First-principles data

When a 4-atom Nb cluster on the hydroxylated m-HfO₂ (1̄11) surface, with terminal and bridging OH coverages of 2.3 and 2.3 nm⁻² (lowest form found, unreacted with the surface) is calculated with r2SCAN+rVV10 (remark: this method missed its lab check; rests on an intact structure that is metastable against reacting with the surface), the average adatom–adatom binding energy per atom of the cluster, isolated-adatom reference (positive = attractive) is 1.64 eV, the energy per atom above the bulk-metal reference is 2.33 eV, the average binding energy per atom of the supported cluster, free-atom reference (positive = bound) is 4.43 eV and the fragmentation energy into adsorbed clusters of 2 and 2 atoms is 2.63 eV.
We ran r²SCAN on a Ga atom (bonded to 5 O; to 4 O without the defect; 3.64 Å from the defect) at an O vacancy holding one H (charge -1; as H on metal; the missing O was bonded to 3 Ga; nearest metals Ga at 1.4 Å, Ga at 1.5 Å, Ga at 2.6 Å, Ga at 2.8 Å and Ga at 3.4 Å) in non-crystalline Ga₂O₃ (remark: such values missed their lab check; a learned potential made the glass; the structure isn't a minimum in HSE06; metals trap two of the electrons) and found that its gallium-71 quadrupolar coupling C_Q is 16.3 MHz and its electric field gradient asymmetry parameter is 0.32.
We ran transition-state theory on PBEsol on a single adsorbed Ru atom at a B step on Ru(0001) with a triangular microfacet and an ordered Ta in every third edge site (remark: the same calculation in r2SCAN+rVV10 missed its lab check on barriers; the added element's arrangement is assumed; the prefactor is assumed, and may be tenfold off) and found that its single-path rate of adatom descent at the step via atomic exchange at 25 °C is 700 s⁻¹, its single-path rate of adatom descent at the step via atomic exchange at 100 °C is 63000 s⁻¹, its single-path rate of adatom descent at the step via atomic exchange at 250 °C is 1.1e+07 s⁻¹ and its single-path rate of adatom descent at the step via atomic exchange at 400 °C is 1.8e+08 s⁻¹.
When Hf_i in amorphous W₅₀Si₂₀N₃₀ (relaxed from the largest voids, mean over sites) is calculated with PBEsol on r2SCAN geometries (remark: not checked against measurements; a learned potential made the glass; the glass settled further at some sites), the insertion energy relative to bulk Hf is -1.86 eV.
When interstitial H near the interface of amorphous HfO2 on monolayer WS2 (0.4 Å into the monolayer WS2 from interface 1, bonded to 1 O at charge +1, bonded to 1 Hf at charge -1) is calculated with HSE06+D3(BJ) (remark: one site in one model; its depth differs with its charge), the net spin moment, q = -1 is 0.00 μ_B, the shortest bond distance from the H atom, to a neighbouring Hf, charge state -1 is 1.916 Å and the Q(H) from IAO analysis, charge state -1 is -0.38 e.
We ran r2SCAN+rVV10 on isolated Cd atom on defective free-standing ML 1T-SnS₂ (one V_S, upper S sublayer) (where it lands from above, in a periodic sheet of 47 atoms) and found that its HOMO level, with the atom-side vacuum level as zero is -5.39 eV and its lowest unoccupied molecular orbital (LUMO) energy with respect to the vacuum on the atom's side of the sheet is -4.88 eV.
When a Ni interstitial defect (Niᵢ) in V₂AlC (P6₃/mmc, no. 194) is calculated with RPBE on r2SCAN geometries (remark: not checked against measurements), the heat of solution of Ni from bulk nickel is 1.38 eV.
We ran PBEsol on HSE06 geometries on the Al-C pair (Al_C–Cᵢ) in C (Fd3̄m, no. 227) (charge -2, spin 1/2, about Cs symmetry, nucleus: C with 4 C at 1.43 to 1.60 Å, 2.25 Å from the atom with the most spin, mean of 2 alike) and found that its carbon-13 contact hyperfine coupling is 32.2 MHz, its dipolar ¹³C hyperfine coupling constant T (A∥ = a_iso + 2T) is 3.17 MHz and its spin-up minus spin-down electron count in the atom's Voronoi cell is 0.028 electrons.